Simulation summary

| Compound | Symmetry | Case | Functional | Remark | Result |
|---|---|---|---|---|---|
| LuSi | Cmcm | (111) top surface, current along [1-10], single crystal with fully diffuse surfaces | r2SCAN + a Boltzmann size-effect model | not checked against measurements; its bulk resistivity comes from a calculation that missed its lab check | film resistivity ρ at t = 5 nm, T = 295 K 77.4 μΩ-cm; film resistivity ρ at t = 10 nm, T = 295 K 55.7 μΩ-cm; film resistivity ρ at t = 20 nm, T = 295 K 44.5 μΩ-cm |
| amorphous InGaZnO4 of low density (4.75 g/cm³) | - | H atom (neighbours In at 1.71 Å (which has 3 O); nearest O at 3.06 and 3.21 Å) at an O vacancy holding two H (charge 0; as two H on metals; the missing O was bonded to 2 In and 1 Zn; nearest metals In at 2.1 Å, In at 2.5 Å, Zn at 2.5 Å, Zn at 2.6 Å and Zn at 3.7 Å) | LAK on r2SCAN geometries | such values missed their lab check, which had only other elements; a learned potential made the glass | ²H quadrupole coupling constant C_Q 0.066 MHz; asymmetry ηQ of the quadrupole coupling tensor 0.04 |